Simulation summary

| Crystal | Space group | Theory | Lowest zone-center optical phonon frequency (negative if imaginary) [1/cm] |
|---|---|---|---|
| AgInTe2 | P3m1 | GGA-PBEsol | 22.24 |